{"formula": "trigonal Hf2Ni3CuAl2", "sg": "P3m1", "case": "(11-20) surface plane, 10.2 Å slab", "xc": "r²SCAN", "density of states within about 0.2 eV of the Fermi level [states/eV per atom]": 0.637}
{"formula": "VPt", "sg": "P4/mmm", "case": "(110) surface, 13.2 Å film", "xc": "r²SCAN", "density of states within about 0.2 eV of the Fermi level [states/eV per atom]": 0.931}
{"formula": "tetragonal U3Si", "sg": "I4/mcm", "case": "(101) surface plane, 4.8 Å slab", "xc": "HSE06", "density of states within about 0.2 eV of the Fermi level [states/eV per atom]": 1.094}
{"formula": "orthorhombic Zn2ZrGe2", "sg": "Cmcm", "case": "(001) surface plane, 7.6 Å slab", "xc": "HSE06", "density of states within about 0.2 eV of the Fermi level [states/eV per atom]": 0.329}
{"formula": "hexagonal CaLaRh4In2", "sg": "P-6m2", "case": "(11-20) surface plane, 9.1 Å slab", "xc": "optB88-vdW", "density of states within about 0.2 eV of the Fermi level [states/eV per atom]": 0.908}
{"formula": "trigonal La3Bi2Se", "sg": "P-3m1", "case": "(10-10) surface plane, 15.7 Å slab", "xc": "HSE06", "density of states within about 0.2 eV of the Fermi level [states/eV per atom]": 0.330}
{"formula": "monoclinic Ba2SrReO6", "sg": "C2/m", "case": "(010) surface plane, 8.9 Å slab", "xc": "r²SCAN", "remark": "doubtful: the average over energy may be far from the value at the Fermi level itself, and can even change the other way", "density of states within about 0.2 eV of the Fermi level [states/eV per atom]": 0.492}
{"formula": "orthorhombic VNbO4", "sg": "Cmm2", "case": "(100) surface plane, 9.9 Å slab", "xc": "GAM", "density of states within about 0.2 eV of the Fermi level [states/eV per atom]": 0.429, "spin polarisation near the Fermi level [%]": 46.85, "largest spin moment on one atom [μB]": 2.063}
{"formula": "orthorhombic La3Cu2Sn2", "sg": "Immm", "case": "(100) surface plane, 10.9 Å slab", "xc": "HSE06", "density of states within about 0.2 eV of the Fermi level [states/eV per atom]": 0.597, "spin polarisation near the Fermi level [%]": 42.17, "largest spin moment on one atom [μB]": 0.338}
{"formula": "monoclinic Hf4ZrSe8Te2", "sg": "Cm", "case": "isolated sheet, 2L", "xc": "rVV10", "density of states within about 0.2 eV of the Fermi level [states/eV per atom]": 0.149}
{"formula": "Ba2LuWO6", "sg": "Fm-3m", "case": "(110) surface, 5.9 Å film", "xc": "PBEsol", "density of states within about 0.2 eV of the Fermi level [states/eV per atom]": 0.499}
{"formula": "Ti3Ni", "case": "(001)-oriented slab, ca. 8 Å thick, outermost nickel exchanged for platinum", "xc": "r²SCAN", "density of states within about 0.2 eV of the Fermi level [states/eV per atom]": 0.966, "spin polarisation near the Fermi level [%]": 24.04, "largest spin moment on one atom [μB]": 0.933}